Computed values

We ran evGW0@r2SCAN on Zn2Si2PAs3 (space group C2) (+1% isotropic strain within the (001) plane) and found that its calculated bandgap energy is 1.77 eV.